DFT results

| Formula | System | Method | Remark | ¹⁷O NMR quadrupolar coupling parameter C_Q [MHz] | ηQ |
|---|---|---|---|---|---|
| amorphous InGaZnO4 of low density (5.53 g/cm³) | O atom (bonded to 4 In at 2.09 to 2.45 Å), defect-free, quenched sample 2 | r²SCAN | such values missed their lab check; a learned potential made the glass | -2.95 | 0.53 |